Calculated properties

beta-Ga2O3 (space group C2/m), Al on Ga's site next to Fe on Ga's site, charge +1, spin 2, on the Ga site with 6 O at a mean 2.00 Å and the Ga site with 6 O at a mean 2.00 Å, about C1 symmetry / PBEsol on HSE06 geometries (remark: the ground state is unsure) / net unpaired spin on all aluminum atoms combined 0.00 electrons / net unpaired spin on all iron atoms combined 3.20 electrons / net unpaired spin on all gallium atoms combined 0.05 electrons / net unpaired spin on all oxygen atoms combined 0.74 electrons
wurtzite AlN (space group P63mc), Ca on Al's site next to Mg on Al's site, charge +1, spin 3/2, about Cs symmetry / HSE06 hybrid DFT (remark: a state with opposed spins is lower; the ground state is unsure) / net unpaired spin on all aluminum atoms combined -0.01 electrons / net unpaired spin on all calcium atoms combined 0.14 electrons / net unpaired spin on all magnesium atoms combined 0.01 electrons / net unpaired spin on all nitrogen atoms combined 2.86 electrons
wurtzite GaN (space group P63mc), Al on Ga's site next to F on N's site, charge +1, spin 1/2, about Cs symmetry / r²SCAN on HSE06 geometries (remark: this charge is never the stable one) / net unpaired spin on all aluminum atoms combined 0.00 electrons / net unpaired spin on all fluorine atoms combined 0.13 electrons / net unpaired spin on all gallium atoms combined 0.50 electrons / net unpaired spin on all nitrogen atoms combined 0.37 electrons
4H-silicon carbide, Al–Cl complex (Al_Si–Cl_C), 4H polytype, q = +1, S = 1/2, C(h)–Si(h) pair, ≈Cs point group / r²SCAN on HSE06 geometries / net unpaired spin on all aluminum atoms combined 0.00 electrons / net unpaired spin on all carbon atoms combined 0.27 electrons / net unpaired spin on all chlorine atoms combined 0.02 electrons / net unpaired spin on all silicon atoms combined 0.71 electrons
C (carbon) (space group Fd-3m, #227), Al–N complex (Al_C–N_C), q = -1, S = 1/2, approximate Cs symmetry / HSE06 hybrid DFT / net unpaired spin on all aluminum atoms combined 0.00 electrons / net unpaired spin on all carbon atoms combined 0.79 electrons / net unpaired spin on all nitrogen atoms combined 0.21 electrons
theta-alumina, N–vacancy complex (N_O–v_Al), charge: -3 e, spin: 1/2, sites: Al (CN 4, avg. Al–O 1.77 Å) and O (CN 3, avg. O–Al 1.83 Å), point group: ~Cs / HSE06 hybrid DFT / net unpaired spin on all aluminum atoms combined 0.00 electrons / net unpaired spin on all nitrogen atoms combined 0.90 electrons / net unpaired spin on all oxygen atoms combined 0.10 electrons